film of ScAl<sub>3</sub>N<sub>4</sub>(010) [Cm] on TiAl(101) [P4/mmm] by r2SCAN+rVV10 (remark: this method missed its lab check) -> static permittivity of the film along the normal 9.18